HSE06 on r2SCAN+rVV10 geometries predicts that an unsupported 3-cation-layer ZrO2 (210) slab cleaved from the antipolar Pbca phase (indexed with a = 10.1 Å, b = 5.3 Å, c = 5.1 Å, no adsorbates) (remark: not checked against measurements; it may have no barrier to the lower form; only metastable; the k-mesh can miss a band edge) has an electron affinity (from the bulk band edge, face with the higher vacuum level) of 1.48 eV and an electron affinity (from the bulk band edge, face with the lower vacuum level) of 1.22 eV.
r2SCAN+rVV10 gives polar o-HfO2 (110) (bulk Pmn2_1, free-standing slab, 5 cation layers) (2 oxygen per 47 Å² of each face exchanged for 2 fluorine apiece, indices for lattice parameters 3.4, 5.1 and 3.8 Å) (remark: not checked against measurements; the k-mesh can miss a band edge) an electron affinity (from the bulk band edge, mean of both faces) of 4.39 eV.
one-shot HSE06 on r2SCAN+rVV10 orbitals and geometries gives a free-standing (001) film of 6 cation layers cut from anatase (I41/amd) TiO2 (2×2 cell, with 3 NH3 taken up on each face per 57 Å² cell) (remark: not checked against measurements; sensitive to the arrangement of H; one-shot gaps come out too wide in this compound; the k-mesh can miss a band edge) an electron affinity (from the bulk band edge, face with the higher vacuum level) of 2.22 eV and an electron affinity (from the bulk band edge, face with the lower vacuum level) of 1.65 eV.
r2SCAN+rVV10 gives a slab model of the monoclinic Hf0.5Zr0.5O2 (111) surface (P21/c, free-standing, 5 cation layers) (cations ordered in alternating Hf and Zr planes, 3 NH3 per surface, in-plane cell area 49 Å²) (remark: not checked against measurements; sensitive to the arrangement of H; the k-mesh can miss a band edge) an electron affinity (from the bulk band edge, face with the higher vacuum level) of 0.82 eV and an electron affinity (from the bulk band edge, face with the lower vacuum level) of 0.23 eV.
r2SCAN+rVV10 predicts that a free-standing (110) film of 10 cation layers cut from zinc blende (F-43m) AlN (planes indexed in a 4.4 × 4.4 × 4.4 Å lattice, (2×2) surface mesh, loading of 3 H2O/54 Å² on each face) (remark: not checked against measurements; sensitive to the arrangement of H; the k-mesh can miss a band edge) has an electron affinity (from the bulk band edge, mean of both faces) of 2.62 eV.